Calculated properties

With DFT-r2SCAN, we obtain for a (10$\bar{1}$1)-oriented surface of CaCu5-type YFe$_5$ (outermost layer half a plane of Fe, subsurface Fe and YFe$_2$) a Δz of surface Fe (positive away from the slab center) of -0.15 Å. Calculations on a (2 0 $\bar{1}$)-oriented surface of Sr$_2$Cu$_2$HfS$_5$ (space group C2/m) (outermost layer half a plane of HfS$_2$, subsurface Cu) with DFT-r2SCAN yield a Δz of surface Hf (positive away from the slab center) of -0.61 Å. With DFT-r2SCAN, we obtain for a (2 1 0)-oriented surface of WCoP (space group Pnma) (outermost layer P, subsurface W) a Δz of surface P (positive away from the slab center) of 0.03 Å. Calculations on the (100) surface of Ru2Zn3Sn2 (space group Pnma) (ending in RuZn over Zn) with DFT-r2SCAN yield a Δz of surface Ru (positive away from the slab center) of -0.21 Å and a Δz of surface Zn (positive away from the slab center) of -0.33 Å. With DFT-r2SCAN, we obtain for a (1 0 0)-oriented surface of Mn$_3$Pd$_7$ (space group C2/m) (outermost layer Pd, subsurface Mn) a Δz of surface Pd (positive away from the slab center) of -0.10 Å. Calculations on the (001) surface of ZrP2S8 (space group P-4n2) (ending in S over half a plane of S, P and S) with r2SCAN+rVV10 yield a Δz of surface S (positive away from the slab center) of 0.12 Å. Calculations on a (0 0 1)-oriented surface of ordered Ta$_{0.5}$Nb$_{2.5}$Sb (space group P$\bar{4}$m2) (outermost layer half a plane of Nb, subsurface Nb$_2$Sb) with DFT-r2SCAN yield a Δz of surface Nb (positive away from the slab center) of -0.17 Å. With DFT-r2SCAN, we obtain for the (001) surface of LaNbO4 (space group I41/a) (ending in 2 O over LaNb) a Δz of surface O (positive away from the slab center) of -0.13 Å. Calculations on a (0 1 0)-oriented surface of Sc$_5$As$_2$Se (space group Pnma) (outermost layer As, subsurface Sc) with DFT-r2SCAN yield a Δz of surface As (positive away from the slab center) of -0.16 Å. With DFT-r2SCAN, we obtain for a (1 0 0)-oriented surface of orthorhombic AgF$_2$ (outermost layer half a plane of F, subsurface half a plane of Ag, F, half a plane of F and Ag) a Δz of surface F (positive away from the slab center) of -2.52 Å. Calculations on the (111) surface of Ba2SmOsO6 (space group Fm-3m) (ending in half a plane of Sm over Ba) with DFT-r2SCAN (remark: The ionisation energy lies outside the usual range, so it may be wrong) yield a Δz of surface Sm (positive away from the slab center) of -0.19 Å. With DFT-r2SCAN, we obtain for a (3$\bar{2}$$\bar{1}$2)-oriented surface of Sr$_6$YGa(BO$_3$)$_6$ (space group R$\bar{3}$) (outermost layer O, subsurface O and 2 O) a Δz of surface O (positive away from the slab center) of -0.50 Å. Calculations on a (10$\bar{1}$7)-oriented surface of ilmenite ZnSnO$_3$ (outermost layer O, subsurface ZnO and SnO) with DFT-r2SCAN yield a Δz of surface O (positive away from the slab center) of -0.09 Å. With DFT-r2SCAN, we obtain for a (1 0 1)-oriented surface of ordered In$_{0.5}$Al$_{0.5}$P (space group I$\bar{4}$2d) (outermost layer half a plane of P, subsurface In) a Δz of surface P (positive away from the slab center) of -0.37 Å. Calculations on a (1 0 0)-oriented surface of Zr$_2$Ni$_2$Sn (space group P4/mbm) (outermost layer Zr, subsurface Ni) with DFT-r2SCAN yield a Δz of surface Zr (positive away from the slab center) of -0.21 Å. With DFT-r2SCAN, we obtain for a (01$\bar{1}$2)-oriented surface of LuBiO$_2$ (space group R$\bar{3}$m) (outermost layer O, subsurface LuBi) a Δz of surface O (positive away from the slab center) of -0.21 Å. With DFT-r2SCAN, we obtain for a (1 1 0)-oriented surface of Sc$_3$ZnN (space group Pm$\bar{3}$m) (outermost layer half a plane of Sc, subsurface ScZnN) a Δz of surface Sc (positive away from the slab center) of -0.46 Å. With DFT-r2SCAN, we obtain for a (0 1 0)-oriented surface of LaIrIn$_4$ (space group Cmcm) (outermost layer half a plane of In, subsurface In) a Δz of surface In (positive away from the slab center) of -0.24 Å. With DFT-r2SCAN, we obtain for a (1 1 0)-oriented surface of Heusler MgNi$_2$In (outermost layer MgNi$_2$In, subsurface MgNi$_2$In) a Δz of surface Mg (positive away from the slab center) of 0.14 Å, a Δz of surface Ni (positive away from the slab center) of -0.22 Å and a Δz of surface In (positive away from the slab center) of 0.21 Å. Calculations on a (1 0 0)-oriented surface of Nb$_2$O$_2$F$_3$ (space group C2/c) (outermost layer half a plane of F, subsurface F and Nb) with DFT-r2SCAN yield a Δz of surface F (positive away from the slab center) of -0.15 Å. Calculations on a (01$\bar{1}$2)-oriented surface of GaAlO$_3$ (space group R32) (outermost layer 2 O, subsurface GaAl) with DFT-r2SCAN yield a Δz of surface O (positive away from the slab center) of -0.05 Å. With DFT-r2SCAN, we obtain for a (1 0 1)-oriented surface of Zr$_5$AlSn$_2$ (space group I4/mcm) (outermost layer Zr, subsurface Sn) a Δz of surface Zr (positive away from the slab center) of -0.31 Å. With DFT-r2SCAN, we obtain for the (101) surface of CaNi2Ge2 (space group I4/mmm) (ending in half a plane of Ca over Ni) a Δz of surface Ca (positive away from the slab center) of -0.25 Å. Calculations on a (1 0 1)-oriented surface of Sc$_4$CON$_2$ (space group I4/mmm) (outermost layer half a plane of ScO, subsurface ScN) with DFT-r2SCAN yield a Δz of surface Sc (positive away from the slab center) of -0.12 Å and a Δz of surface O (positive away from the slab center) of -0.06 Å. Calculations on a (0 1 0)-oriented surface of Hf$_3$AlN (space group Cmcm) (outermost layer half a plane of Al, subsurface 2 Hf) with DFT-r2SCAN yield a Δz of surface Al (positive away from the slab center) of -0.08 Å. Calculations on a (1 1 0)-oriented surface of BiF$_5$ (space group I4/m) (outermost layer F, subsurface F and BiF) with r2SCAN+rVV10 yield a Δz of surface F (positive away from the slab center) of -0.01 Å. Calculations on a (1 0 1)-oriented surface of Mg$_2$Rh (space group I4/mmm) (outermost layer Mg, subsurface Rh) with DFT-r2SCAN yield a Δz of surface Mg (positive away from the slab center) of 0.22 Å. Calculations on the (101) surface of Al2GeS (space group I-42d) (ending in half a plane of Al over S, Al and Ge) with DFT-r2SCAN yield a Δz of surface Al (positive away from the slab center) of -0.60 Å. Calculations on the (10-12) surface of TiPtGa (space group P63/mmc) (ending in PtGa over 2 Ti) with DFT-r2SCAN yield a Δz of surface Pt (positive away from the slab center) of -0.31 Å and a Δz of surface Ga (positive away from the slab center) of -0.01 Å. With DFT-r2SCAN, we obtain for the (110) surface of LaTi2Al20 (space group Fd-3m) (ending in 1.5 Al (out of 5 Al) over half a plane of TiAl, 2 Al, 3.5 Al (out of 5 Al) and LaTiAl5) a Δz of surface Al (positive away from the slab center) of -0.20 Å. With DFT-r2SCAN, we obtain for a (0 1 1)-oriented surface of LaCuS$_2$ (space group P2$_1$/c) (outermost layer Cu, subsurface S) a Δz of surface Cu (positive away from the slab center) of -0.63 Å. Calculations on a (10$\bar{1}$1)-oriented surface of hexagonal VSi$_2$ (outermost layer half a plane of Si, subsurface Si) with DFT-r2SCAN yield a Δz of surface Si (positive away from the slab center) of -0.11 Å.